zirconium tantalum carbide ZrTa3C4 [Pm-3m] / r2SCAN / energy of formation -0.81 eV/atom
C6FeN6Pb2 [P-3] / LDA (remark: doubtful: it includes the strain energy of another functional's geometry) / energy of formation 0.17 eV/atom
Ca2AlTaO6 [Fm-3m] / PBEsol / energy of formation -3.14 eV/atom
tantalum niobium oxide TaNbO5 [Pmc2_1] / WC (remark: doubtful: it includes the strain energy of another functional's geometry) / energy of formation -2.72 eV/atom
cadmium tungsten nitride CdWN2 [P6_3/mmc] / r2SCAN+SOC / energy of formation -0.16 eV/atom
CoIr2Pd3 intermetallic [R32] / HSE06 (remark: doubtful: the cell isn't fully relaxed) / energy of formation 0.04 eV/atom
Ti2WCo6Ni3 [R3m] / r2SCAN / energy of formation -0.14 eV/atom
Au2MgS2Se2Si [C2] / LDA / energy of formation -0.48 eV/atom
Pt3Ag5 intermetallic [Cmmm] / PET-MAD-S 1.6 (machine-learned potential) / energy of formation 0.01 eV/atom
vanadium molybdenum boride VMoB3 [C2/m] / MACE-MPA-0 (machine-learned potential) / energy of formation -0.60 eV/atom
barium iridium boride BaIr2B2 [I4/mmm] / LDA / energy of formation -0.56 eV/atom
O3TeZn4 [I-42m] / HSE06 / energy of formation -1.10 eV/atom
Ni12AlBi3 intermetallic [P4/mmm] / LDA (remark: doubtful: it includes the strain energy of another functional's geometry) / energy of formation -0.03 eV/atom
strontium lead sulfide Sr4PbS5 [I4/mmm] / LAK (remark: doubtful: it includes the strain energy of another functional's geometry) / energy of formation -2.15 eV/atom
C10H10F6IN2P [C2/m] / r2SCAN+D4 / energy of formation -0.74 eV/atom
Ti5NbRu6 intermetallic [Immm] / HSE06 (remark: doubtful: it includes the strain energy of another functional's geometry) / energy of formation -0.91 eV/atom